Calculated properties

A C dangling bond (backed by three Si) (charge -1; 0.7 Å into the 4H-SiC from the interface; nearest its centre are C at 0.0 Å, Si at 1.8 Å and Si at 1.8 Å) in a stack of nitrided SiO2 film on a 4H-SiC(11-20) substrate was studied in PBEsol on HSE06 geometries (remark: atoms' shifts narrowly missed their lab check; one small model of the interface), where its defect-induced initial-state ΔEB(C 1s) for one atom at a distance of 0.0 Å from the defect center equals -1.85 eV, its mean initial-state Si 2p core-electron binding energy shift (ΔCEBE) induced by the defect on 3 atoms lying 1.8 Å from its centre equals -0.92 eV, its defect-induced initial-state ΔEB(O 1s) for one atom at a distance of 2.8 Å from the defect center equals -0.64 eV, its defect-induced initial-state ΔEB(O 1s) for one atom at a distance of 2.9 Å from the defect center equals -0.63 eV, its defect-induced initial-state ΔEB(N 1s) for one atom at a distance of 3.0 Å from the defect center equals -0.61 eV and its initial-state C 1s BE shift due to the defect for the atom with the lower of 2 distinct values 3.0 Å from its center equals -0.65 eV.